Simulation summary

| Crystal | System | Functional | Remark | ΔE_B(N 1s) relative to N bound to 2 C and Ti in TDMAT vapor [eV] | Initial-state part of the N 1s shift (relative to N bonded to 2 C and Ti in gaseous Ti(NMe2)4) [eV] | Final-state (screening) part of the N 1s shift (relative to N bonded to 2 C and Ti in gaseous Ti(NMe2)4) [eV] |
|---|---|---|---|---|---|---|
| bare amorphous InGaZnO4 | N atom (bonded to 2 C and Ti, and to Zn of the surface) of intact adsorbed Ti(NMe2)4, coverage 0.86 per nm² | r2SCAN ΔSCF on r2SCAN+rVV10 geometries | not checked against measurements; one small patch, and a learned potential made the glass; at best metastable, as a reacted form is lower | 1.43 | 2.48 | -1.05 |